Simulation summary

| crystal | symmetry | case | functional | remark | principal ¹¹B hyperfine value (smallest in size) [MHz] | principal ¹¹B hyperfine value (middle in size) [MHz] | principal ¹¹B hyperfine value (largest in size) [MHz] | core-polarization part of the isotropic ¹¹B hyperfine coupling [MHz] |
|---|---|---|---|---|---|---|---|---|
| BN | F-43m | O on N's site next to a vacancy of B, charge 0, spin 1, about C3v symmetry, nucleus: B with 4 N at 1.56 Å, 2.89 Å from the atom with the most spin, mean of 3 alike | DFT-HSE06 | in a test radical the isotropic part was over 25% off the all-electron value | -0.27 | -1.32 | -1.52 | 0.11 |